{"compound": "Si(100)-(2×1) surface with all dimers doubly occupied by Cl (one per dimer atom)", "system": "one impact of a neutral 75 eV Ar atom, normal incidence, aim point 0.1 Å from the highest-lying Si, line–atom distances 0.75 Å (Cl, 1.9 Å above top) and 0.10 Å (Si, at top), 0 K slab", "method": "r2SCAN molecular dynamics", "remark": "one trajectory, not a mean", "end-of-run kinetic energy of the non-escaping atoms at t = 527 fs [eV]": 12.44, "ΔE_pot(t_end = 527 fs) [eV]": 25.68, "accumulated damping loss E_damp to the surrounding solid at the last time step (t = 527 fs) [eV]": 34.07}